Si(110), with one H on each top Si atom, after adsorbing 6.4 H per nm² (1.25 nm² cell) was studied in r2SCAN+rVV10 (remark: a rebuilt layer, which a real surface needn't reach; from a provisional projection), where its mean ICOHP of the intact back bonds to Si before the modification (lifted surface Si bonded to 3 H of the added atoms) equals -5.58 eV and its mean ICOHP of the intact back bonds to Si after the modification (lifted surface Si bonded to 3 H of the added atoms) equals -5.54 eV.